CaIrCu (space group Imma, No. 74) | vdW-DF-cx (remark: doubtful: it includes the strain energy of another functional's geometry) | formation energy: -0.32 eV atom⁻¹
RbAuTeSe2 (space group C2/c, No. 15) | PBEsol+D3(BJ) (remark: doubtful: the gap is so narrow that the bands may be inverted) | electron band mass: 0.18 m₀
TiCu3 (space group P4/mmm, No. 123) | TM (remark: doubtful) | formation energy: 0.14 eV atom⁻¹
ZrNiGe2 (space group P4/nmm) | r²SCAN+rVV10 | cell volume per atom: 16.0 Å^3/atom
Ti2MoCu6 (space group P6/mmm) | PET-MAD-S 1.6 (machine-learned potential) | formation energy: 0.02 eV atom⁻¹
MgZn3Se2Te2 (space group P3m1, No. 156), (0001) biaxial strain, ε∥ = -3.6%, ε⊥ = 0 | DFT (r2SCAN) (remark: without LO-TO splitting) | highest-frequency Γ mode without LO–TO splitting: 338 1/cm
Be5STe4 (space group R3m), +2% biaxial strain in the (10-10) plane, other dimensions held | DFT (PBEsol) (remark: without LO-TO splitting) | highest-frequency Γ mode without LO–TO splitting: 564 1/cm
Na7TaO6 (space group R3) | DFT (PBEsol) | formation energy: -1.78 eV atom⁻¹
NiAu2CuSn2 (space group Immm, No. 71), uniaxial strain ε = +1.5% along [001] | AM05 | D(E) averaged from about 0.2 eV below to about 0.2 eV above EF: 0.432 states/eV per atom
CsGeTeS2 (space group P1, No. 1) | r²SCAN-L (remark: doubtful) | electron band mass: 0.65 m₀
HfTi4S3Se7 (space group P3m1) | r²SCAN+D3(BJ) | cell volume per atom: 21.7 Å^3/atom
Mg2GaPN4 (space group Pmn21, No. 31), (001) biaxial strain, ε∥ = +1.6%, ε⊥ = 0 | hybrid DFT (HSE06) | theoretical energy band gap: 3.79 eV
TlNbO3 (space group P4mm, No. 99) | hybrid DFT (HSE06) | formation energy: -2.20 eV atom⁻¹
As2Se3 (space group P-3m1, No. 164) | DFT (LDA) | theoretical lowest direct bandgap: 0.559 eV [measured: As2Se3 (phase not stated): smallest direct gap 2.2 eV (single crystal, optical absorption and photoconduction)]
Sr2Lu2Cu2Se3S3 (space group Cm), +3% uniaxial strain along [010] | hybrid DFT (HSE06) | theoretical energy band gap: 2.16 eV
Hg6MgS2Se5 (space group R3m, No. 160) | DFT (r2SCAN) | formation energy: -0.41 eV atom⁻¹